Computed values

Calculations on tetragonal Tl$_{2}$ZnSnSe$_{4}$ (P4$_{2}$/mcm, No. 132) with r²SCAN+rVV10 yield a crystal density of 6.95 g/cm³, a signed distance to the hull of all other phases (positive above) of 36 meV per atom and an atomisation energy per atom of 3.12 eV per atom.
With r2SCAN, we obtain for cubic RaHfO$_{3}$ (Pm-3m, No. 221) a formation energy from the elements of -3.57 eV per atom.